GeSi5 in P-3m1 was studied in GGA-PBEsol (remark: doubtful: the gap is so narrow that the bands may be inverted), where its mean electron mass equals 0.27 electron masses.
Within HSE06+D3(BJ), C10H5ClO3 in P-1 (at 4 GPa) is found to have a mean electron mass of 2.72 electron masses.
cubic AgTaO3 was studied in GGA-PBEsol, where its mean electron mass equals 0.32 electron masses.
Within MS0, orthorhombic Ba1 Ca1 S4 Sr2 in Cmmm (-1% biaxial strain in the (001) plane) (remark: doubtful) is found to have a mean electron mass of 0.45 electron masses.
Within HSE06 hybrid DFT, trigonal O6 Sc1 Ta1 Zr1 in P-31c (on the lattice of ScTiTaO6) is found to have a mean electron mass of 1.13 electron masses.
Within r2SCAN+D3(BJ), triclinic C11H8BrN3O in P-1 (at 3 GPa) (remark: doubtful) is found to have a mean electron mass of 2.36 electron masses.
Within GGA-PBEsol, rhombohedral Mg1 Pb3 Sn1 Te5 in R3m (-2% uniaxial strain along [11-20]) (remark: doubtful: the gap is so narrow that the bands may be inverted) is found to have a mean electron mass of 0.18 electron masses.
Within r2SCAN+rVV10, triclinic C6H10INO2 in P-1 is found to have a mean electron mass of 3.19 electron masses.
Within r2SCAN meta-GGA, In3GaAl3P7 in R3m (-1% biaxial strain in the (0001) plane) is found to have a mean electron mass of 0.36 electron masses.
Within r2SCAN+D3(BJ), rhombohedral C3H12AlN in R3m is found to have a mean electron mass of 1.65 electron masses.
trigonal Al6 S1 Se3 Te2 in P3m1 (+2% biaxial strain in the (0001) plane) was studied in HSE06+D3, where its mean electron mass equals 0.44 electron masses.
Within r2SCAN meta-GGA, tetragonal Ba1 Ca2 O1 Sb2 Sr1 in I4mm is found to have a mean electron mass of 0.21 electron masses.
Within GGA-PBEsol, orthorhombic Ca2 Cd1 Te3 in Immm is found to have a mean electron mass of 0.73 electron masses.
Within MS1, YbOCl in R-3m (-3% uniaxial strain along [11-20], other dimensions held) is found to have a mean electron mass of 1.19 electron masses.
Within r2SCAN+rVV10, hexagonal Br2 Ge1 in P6_3mc is found to have a mean electron mass of 0.37 electron masses.
Within HSE06 hybrid DFT, trigonal Bi2 Se3 in P31c is found to have a mean electron mass of 0.24 electron masses. In experiments on Bi2 Se3 (trigonal, R-3m), the electron mass is 0.15 m_e (density-of-states).
Within GGA-PBEsol, monoclinic Al7 As6 Ga1 P2 in Pm (-1% biaxial strain in the (100) plane) is found to have a mean electron mass of 0.32 electron masses.
tetragonal Br1 I1 K2 O8 in I-4m2 was studied in M11-L, where its mean electron mass equals 0.73 electron masses.
Within MGGAC, orthorhombic Ag2 S4 Sn1 Zn1 in I222 is found to have a mean electron mass of 0.41 electron masses.
ZnCd3SeTe3 in R3m was studied in BLYP (remark: doubtful: the gap is so narrow that the bands may be inverted), where its mean electron mass equals 0.05 electron masses.
monoclinic C8H6S2 in P2_1/c (+1.5% uniaxial strain along [001]) was studied in PBEsol+D3(BJ), where its mean electron mass equals 2.94 electron masses.
Within HSE06 hybrid DFT, Nb2Co2SiGe in P-4m2 (-1.2% uniaxial strain along [001]) (remark: doubtful: the result may have an error that comes from the set-up or the analysis) is found to have a mean electron mass of 0.52 electron masses.
Within GGA-PBEsol, orthorhombic Al4 Ga2 Lu1 P7 in Imm2 (at 0.5 GPa) is found to have a mean electron mass of 2.11 electron masses.
triclinic C8H7BrO2 in P-1 (+2% biaxial strain in the (001) plane) was studied in HSE06+D3(BJ), where its mean electron mass equals 6.45 electron masses.